Hf₂NiSi₂ (100) (P4/mbm, tetragonal), 12.3 Å slab by mBEEF => work function 3.81 eV
HfGeTe (P4/nmm), (100) surface, 3.8 Å film by SOGGA (remark: doubtful) => work function 4.33 eV
Cr₅Ir (110) (P4/mmm, tetragonal), 6.0 Å slab by optB88-vdW (remark: doubtful) => work function 4.87 eV
InMgPt (100) (I4mm, tetragonal), 12.1 Å slab by r²SCAN => work function 4.01 eV
TiRh8, (110) film, about 11 Å thick ({100} on the underlying cubic axes), with Pd for the outermost Rh by HSE06 => work function 4.64 eV
Se₄Ti₃ (110) (C2/m, monoclinic), 13.3 Å slab by HSE06 => work function 4.52 eV
FeZn (101) (P4/mmm, tetragonal), 10.5 Å slab by HSE06 (remark: doubtful: the cells may be in different spin or electronic states, so their differences needn't come from the stated change) => work function 4.63 eV
Ag₂InZr (110) (Fm3̄m, cubic), 9.5 Å slab by HISS => work function 4.56 eV
Hf₃InTi₂, (010) surface slab, ~13 Å thick ({110} of the parent tetragonal lattice) by PBEsol => work function 4.11 eV
GaSb, (100) surface slab, thickness ≈ 14 Å by vdW-DF3-opt1 => work function 4.49 eV
Zr3CoNi2Al3, (10-10) film, about 12 Å thick (on the ordered crystal's own axes) by r²SCAN => work function 3.74 eV
F₆RhSr (112̄0) (R3̄m, rhombohedral), 7.2 Å slab by PBEsol => work function 7.38 eV
CoIr₄, (0001) surface slab, ≈11-Å-thick layer, film plane {111} in the underlying cubic frame by MS1 => work function 5.62 eV
Co₃V (311) (Pm3̄m, cubic), 4.2 Å slab by r²SCAN (remark: doubtful: this method may have relaxed the cell to another structure than the given one) => work function 4.28 eV
LuO₂Sc (112̄0) (R3̄m, rhombohedral), 8.6 Å slab by HSE06 (remark: doubtful) => work function 2.45 eV
CCaNNi (100) (P4/nmm, tetragonal), 5.1 Å slab by r²SCAN => work function 3.03 eV